Q: What does HSE give for SiGe3 (space group P3m1, No. 156) (remark: doubtful: it includes the strain energy of another functional's geometry)?
A: The ΔH_mix from the P63/mmc end members Si and Ge is 13.58 meV/atom.

Task: estimate the r2SCAN+D3(BJ)-ATM result for the (001) face of stishovite (SiO2) (8.1 Å film).
Answer: electron affinity (EA) 3.63 eV
When SiO2 (amorphous) is measured, the electron affinity is 0.9 eV (298 K).

Task: estimate the PBEsol+D3(BJ) result for an In substitutional on Cd in CdCl2 (space group P-4m2, No. 115) (1 in 8).
Answer: calculated maximum gap around the Fermi energy 2.016 eV and calculated highest occupied to lowest unoccupied eigenvalue gap 0.000 eV
When undoped CdCl2 (phase not stated) is measured, the band gap is 6.7 eV (35 K, approximate, onset of interband transition above exciton peak, reflectance).

Q: What does GGA-PBE give for the hcp Ir(10-10) surface (9.5 Å film)?
A: The surface energy per unit area is 2.21 J/m2.

Task: estimate the LDA+SOC result for a (010) film of TiSi (about 8 Å thick).
Answer: average DOS within approximately ±0.2 eV of the Fermi level 0.893 states/eV per atom

Task: estimate the PET-OMAD-S+D3(BJ) (machine-learned potential) result for Bi2SbAsSeTe5 (space group Pm).
Answer: formation enthalpy -0.16 eV atom⁻¹

Q: What does GGA-PBEsol give for the YCN(010) surface (space group C2/m, No. 12) (5.6 Å film)?
A: The IP is 2.40 eV.

Q: What does GGA-PBEsol give for the InAlSb2(11-20) surface (space group P3m1, No. 156) (8.9 Å film)?
A: The surface energy per unit area is 0.45 J/m2.

Q: What does PBE+D3(BJ) give for a sheet of ZrSeTe (space group P3m1) (3 layers)?
A: The cleaving energy is 0.51 J/m2.

Task: estimate the GGA-PBE result for the (100) surface of Al5P4As (space group I-4) (17.6 Å film).
Answer: surface energy per unit area 1.45 J/m2

Q: What does r²SCAN give for Ti5C2N3 (space group C2/m, No. 12)?
A: The cell length a is 10.00 Å, the b lattice parameter is 3.016 Å, the lattice parameter c is 7.402 Å and the conventional unit-cell parameter β is 119.4 deg.

Task: estimate the GGA-PBEsol result for the Zr3C2N(10-10) surface (space group P6_322, No. 182) (9.7 Å film).
Answer: mean NN distance 2.208 Å, height difference between the highest and lowest nuclei in the film 8.038 Å and shortest interatomic contact 2.084 Å

Task: estimate the r2SCAN+SOC result for Bi substituting for Mo (site 2 of 2) in δ-MoN (space group P63mc) (1 in 16).
Answer: average DOS within approximately ±0.4 eV of the Fermi level 0.429 states/eV per atom

Task: estimate the HSE06+D3(BJ) result for Cd2MgZnS3Te (space group Pm, No. 6).
Answer: calculated maximum gap around the Fermi energy 2.067 eV and calculated highest occupied to lowest unoccupied eigenvalue gap 2.067 eV

Task: estimate the GGA-PBE result for Hf3TiS8 (space group P-3m1, No. 164) (remark: doubtful: it includes the strain energy of another functional's geometry).
Answer: ΔH_mix relative to HfS2 (P-3m1) and TiS2 (P-3m1) 11.99 meV/atom

Q: What does r²SCAN give for TaRu3 (space group Pm-3m)?
A: The atomic volume is 14.6 Å^3/atom.